Zr6PtGe2 (space group P31m) | rev-vdW-DF2 | density of states within about 0.4 eV of the Fermi level 0.983 states/eV per atom
Al4Au3IrLa2 (space group C222, No. 21), gallium at the gold position (4-fold site), 1/9 substitution | SOGGA | substitution energy 0.33 eV
ordered Rb0.2K0.8F, (110)-oriented film, ~11 Å thick ({321} of the parent cubic lattice), outermost K replaced by Tl | PBEsol | ionization potential 6.20 eV
NbTaIn2O8 (space group P2, No. 3) | SevenNet-0 (machine-learned potential) | shear modulus (Hill average) 56.11 GPa | Young's modulus (Hill average) 150.6 GPa | highest zone-centre vibration of the computed cell 771.2 cm⁻¹ | energy of mixing from InTaO4 and InNbO4 in the P2/c structure -0.344 meV/atom | Poisson's ratio (Hill average) 0.342 | longitudinal speed of sound in a polycrystal 5.796 km/s